Simulation summary

| formula | symmetry | theory | result |
|---|---|---|---|
| monoclinic SrPbBr4 | P2/m | r2SCAN+rVV10 shifted to the HSE06 gap | static refractive index n(0) 1.96; electronic dielectric constant 3.85; index of refraction at 589 nm 2.03; long-wavelength Δn 0.079; 589 nm birefringence 0.089; Vd 20 |
| monoclinic AgNb2PS10 | C2/c | r2SCAN+rVV10 shifted to the HSE06 gap | static refractive index n(0) 2.62; electronic dielectric constant 6.87; index of refraction at 589 nm 2.84; long-wavelength Δn 0.239; 589 nm birefringence 0.361; absorption threshold for vertical transitions at α = 1 μm⁻¹ 2.48 eV |